Simulation summary

[DD-PBE0 on HSE06 geometries] cubic Y2O3 [Ia-3], nearest-neighbor H_i–O_i pair, charge 0, spin 1/2, about C1 symmetry, nucleus: Y with 7 O at 2.25 to 2.36 Å, 2.25 Å from the atom with the most spin (remark: this charge is never the stable one; the isotropic part lacks core polarization): isotropic part of the ⁸⁹Y hyperfine tensor = 8.54 MHz, A_dip(⁸⁹Y) (A∥ = A_iso + 2A_dip) = -0.56 MHz